Calculated properties

We ran r2SCAN+rVV10 on Si(OEt)4 adsorbed on a free sheet of graphene (coverage 0.77 per nm², intact) and found that its sum of the net atomic Bader charges over the adsorbate is -0.01 e and its work function change upon adsorption is -0.40 eV.
When tailed-C7 adsorbed on Ru(10-15) (tailed-C7: a ring of six bare carbon atoms with a seventh on it) is calculated with rev-vdW-DF2, the Bader net charge Q_ads is -1.88 e, the adsorption-induced work function shift Δφ for a surface area of 1.35 nm² per adsorbate is 0.28 eV and the top harmonic vibrational frequency of the adsorbed species is 1212 1/cm.